YGe$_{2}$ (I4/mmm) | PET-OMAD-S (machine-learned potential) | relative energy E$_{rel}$ vs. the AlB$_{2}$-type polymorph 115.3 meV/atom